formula  symmetry  case  method  remark  lattice thermal conductivity perpendicular to the c axis at 300 K [W/(m·K)]  lattice thermal conductivity along the c axis at 300 K [W/(m·K)]
4H-SiC  P63mc  Zn on Si's site, 4H polytype, hexagonal (h) Si site, charge -1, 1 unpaired electron, no free-carrier scattering, 1e20 defects/cm³  PBEsol (partly with r²SCAN force constants) + T-matrix and Boltzmann transport  the same calculation in r2SCAN missed its lab check on dopants that give free carriers; the defect's scattering is probably a little low; leaves out scattering by the defect's spin or reorientation; rough, as its electronic state depends on the k-points; sensitive to a small gap between the defect's levels  172  159